Crystal  System  Method  Remark  Result
gaseous AlCl2(SMe)  name: dichloro(methanethiolato)aluminium  ωB97M-V//ωB97X-D3(BJ)  -  E(cation, optimized) − E(cation, neutral geometry) -0.40 eV
gaseous ScCl3(OH2)  name: aquatrichloroscandium  ωB97M-V//ωB97X-D3(BJ)  -  E(cation, optimized) − E(cation, neutral geometry) -0.92 eV; anion energy change on optimisation from the neutral molecule's geometry -0.67 eV
gaseous InH2(hmds)  name: (bis(trimethylsilyl)amido)dihydridoindium  ωB97M-V//ωB97X-D3(BJ)  -  E(cation, optimized) − E(cation, neutral geometry) -0.61 eV
gaseous SiMe(OMe)2  name: dimethoxo(methyl)silicon  ωB97M-V//ωB97X-D3(BJ)  -  E(cation, optimized) − E(cation, neutral geometry) -1.51 eV; anion energy change on optimisation from the neutral molecule's geometry -0.68 eV
gaseous VH4  name: vanadium tetrahydride  ωB97M-V//ωB97X-D3(BJ)  -  energy of the rearranged cation relative to the cation at the neutral geometry -3.21 eV; anion energy change on optimisation from the neutral molecule's geometry -0.26 eV
gaseous SnMe3(CH2SiMe3)  name: trimethyl(trimethylsilylmethyl)tin  ωB97M-V//ωB97X-D3(BJ)  -  E(cation, optimized) − E(cation, neutral geometry) -0.81 eV
gaseous VBr  name: vanadium monobromide  ωB97M-V//ωB97X-D3(BJ)  not a one-electron transition, so may not be a spectrum's first strong band  E(cation, optimized) − E(cation, neutral geometry) -0.08 eV
gaseous PO2Br  name: bromodioxophosphorus  ωB97M-V//ωB97X-D3(BJ)  -  E(cation, optimized) − E(cation, neutral geometry) -0.18 eV; anion energy change on optimisation from the neutral molecule's geometry -1.41 eV
gaseous Al(OEt)2  name: diethoxoaluminium  ωB97M-V//ωB97X-D3(BJ)  -  energy of the rearranged cation relative to the cation at the neutral geometry -1.33 eV; anion energy change on optimisation from the neutral molecule's geometry -0.44 eV
gaseous CFI  name: fluoroiodomethylene  ωB97M-V//ωB97X-D3(BJ)  -  E(cation, optimized) − E(cation, neutral geometry) -0.58 eV; anion energy change on optimisation from the neutral molecule's geometry -0.44 eV
gaseous TaF4(OtBu)  name: (tert-butoxo)tetrafluorotantalum  ωB97M-V//ωB97X-D3(BJ)  -  energy of the rearranged cation relative to the cation at the neutral geometry -1.85 eV
gaseous HfF4  name: hafnium tetrafluoride  ωB97M-V//ωB97X-D3(BJ)  -  E(cation, optimized) − E(cation, neutral geometry) -1.03 eV
gaseous NbOCl2  name: dichlorooxoniobium  ωB97M-V//ωB97X-D3(BJ)  -  E(cation, optimized) − E(cation, neutral geometry) -0.39 eV
gaseous SnMe3Cl  name: chlorotrimethyltin  ωB97M-V//ωB97X-D3(BJ)  -  E(cation, optimized) − E(cation, neutral geometry) -0.83 eV
gaseous PtF2  name: platinum difluoride  ωB97M-V//ωB97X-D3(BJ)  -  E(cation, optimized) − E(cation, neutral geometry) -0.10 eV; anion energy change on optimisation from the neutral molecule's geometry -0.22 eV
gaseous CH2=CMeCOOMe  name: methyl methacrylate  ωB97M-V//ωB97X-D3(BJ)  -  E(cation, optimized) − E(cation, neutral geometry) -0.45 eV